Calculated properties

crystal & space group & theory & result \\
\hline
monoclinic Sc4SiSe3 & P2/c & r²SCAN & plasma frequency 3.48 eV; square root of the mean-square Fermi velocity 4.81 ×10⁵ m/s; λ × ρ_0 20.7 ×10⁻¹⁶ Ω m²; ω_p,min 3.13 eV; highest plasma frequency ω_p in any direction 3.91 eV; resistivity–mean free path product along the best axis 16.9 ×10⁻¹⁶ Ω m² \\
monoclinic Li2LaNpTe4 (lithium lanthanum neptunium telluride) & P2/m & r2SCAN+rVV10 & ΔE to next VB (same spin) 0.13 eV \\
RbLiRuO4 & P63 & r²SCAN & hull distance 54 meV/atom; crystal binding energy relative to isolated atoms 4.35 eV per atom; D_calc 3.48 g/cm^3 \\
orthorhombic Ba3Sn2O7 (barium tin oxide) & Cmmm & r2SCAN+rVV10 & electric field gradient (EFG) V_zz at tin nuclei 5.40 ×10²¹ V/m²; asymmetry parameter of the electric field gradient at Sn 0.85 \\
rhombohedral InTiSe2 (indium titanium selenide) & R3m & r²SCAN & Ti quadrupolar coupling constant C_Q (absolute value) 12.0 MHz; frequency of the uppermost Ti NQR line 2.56 MHz \\
tetragonal LaCu4As3 (lanthanum copper arsenide) & P4/mmm & r²SCAN & G 31.9 GPa; modulus of elasticity in tension 86.2 GPa; Poisson coefficient 0.35; D_calc 7.36 g/cm^3; hydrostatic bulk modulus 96.4 GPa; universal elastic anisotropy (A_U) 0.88 \\
monoclinic Sb4O5F2 & P21/c & r2SCAN+rVV10 & effective mass of conduction electrons along a direction inclined 26° to the reciprocal lattice vector a* 1.9 mₑ; electron effective mass along [010] 1.9 mₑ; electron effective mass at 4° from [10−1] 3.7 mₑ \\
orthorhombic Ti-Rh-Au compound Ti5Rh4Au & Pmmm & r²SCAN & density of electronic states at ε_F 0.81 per eV per atom \\